Simulation summary

Task: estimate the PET-OMat-S (machine-learned potential) result for Pt3Te2Se2S2 in P1.
Answer: bulk elastic modulus 41 GPa

Q: What does DFT (PBE) give for NaGeSiN3 in Cm?
A: The bulk elastic modulus is 161 GPa.